Computed values

When potassium calcium fluorocarbonate (P-6m2, No. 187) is calculated with HSE06 hybrid DFT, the formation energy is -2.52 eV/atom.